{"compound": "B2BaLi4N4", "space_group": "P-1, No. 2", "method": "r2SCAN with spin–orbit coupling", "spin-orbit-induced spin splitting in the valence band [meV]": 0.00, "k-linear spin-splitting coefficient of the valence band [eV Å]": 0.00, "energy separation of the spin-split conduction bands [meV]": 0.00, "conduction-band spin-splitting coefficient α [eV Å]": 0.00}
{"compound": "C11H15NO4", "space_group": "P21", "method": "r2SCAN with spin–orbit coupling", "spin-orbit-induced spin splitting in the valence band [meV]": 0.00, "energy separation of the spin-split conduction bands [meV]": 0.00}
{"compound": "I3KTl2", "space_group": "Immm, No. 71", "method": "r2SCAN with spin–orbit coupling", "spin-orbit-induced spin splitting in the valence band [meV]": 0.00, "k-linear spin-splitting coefficient of the valence band [eV Å]": 0.00, "energy separation of the spin-split conduction bands [meV]": 0.00, "conduction-band spin-splitting coefficient α [eV Å]": 0.00}
{"compound": "TlBi2InO6", "space_group": "R3", "method": "r2SCAN with spin–orbit coupling", "spin-orbit-induced spin splitting in the valence band [meV]": 13, "energy separation of the spin-split conduction bands [meV]": 95}
{"compound": "CdCl2F2In2", "space_group": "C2/m, No. 12", "method": "r2SCAN with spin–orbit coupling", "spin-orbit-induced spin splitting in the valence band [meV]": 0.00, "k-linear spin-splitting coefficient of the valence band [eV Å]": 0.00, "energy separation of the spin-split conduction bands [meV]": 0.00, "conduction-band spin-splitting coefficient α [eV Å]": 0.00}
{"compound": "C12H7LaN2O7", "space_group": "Cc", "method": "r2SCAN with spin–orbit coupling", "spin-orbit-induced spin splitting in the valence band [meV]": 1, "energy separation of the spin-split conduction bands [meV]": 0.00}
{"compound": "CaF3In", "space_group": "R3m, No. 160", "method": "r2SCAN with spin–orbit coupling", "spin-orbit-induced spin splitting in the valence band [meV]": 0.00, "energy separation of the spin-split conduction bands [meV]": 0.00, "conduction-band spin-splitting coefficient α [eV Å]": 0.08}
{"compound": "SrIn2Se2S2", "space_group": "Cccm", "method": "r2SCAN with spin–orbit coupling", "spin-orbit-induced spin splitting in the valence band [meV]": 0.00, "k-linear spin-splitting coefficient of the valence band [eV Å]": 0.00, "energy separation of the spin-split conduction bands [meV]": 0.00, "conduction-band spin-splitting coefficient α [eV Å]": 0.00}
{"compound": "CaSO4·2H2O", "space_group": "C2/c", "method": "r2SCAN with spin–orbit coupling", "spin-orbit-induced spin splitting in the valence band [meV]": 0.00, "k-linear spin-splitting coefficient of the valence band [eV Å]": 0.00, "energy separation of the spin-split conduction bands [meV]": 0.00, "conduction-band spin-splitting coefficient α [eV Å]": 0.00}
{"compound": "La3AsO7", "space_group": "Cmcm", "method": "r2SCAN with spin–orbit coupling", "spin-orbit-induced spin splitting in the valence band [meV]": 0.00, "k-linear spin-splitting coefficient of the valence band [eV Å]": 0.00, "energy separation of the spin-split conduction bands [meV]": 0.00, "conduction-band spin-splitting coefficient α [eV Å]": 0.00}
{"compound": "C8H10BrN3O2", "space_group": "Cc, No. 9", "method": "r2SCAN with spin–orbit coupling", "spin-orbit-induced spin splitting in the valence band [meV]": 0.00, "energy separation of the spin-split conduction bands [meV]": 1}
{"compound": "AgBaSeTe2Y", "space_group": "Cmcm, No. 63", "method": "r2SCAN with spin–orbit coupling", "spin-orbit-induced spin splitting in the valence band [meV]": 0.00, "k-linear spin-splitting coefficient of the valence band [eV Å]": 0.00, "energy separation of the spin-split conduction bands [meV]": 0.00, "conduction-band spin-splitting coefficient α [eV Å]": 0.00}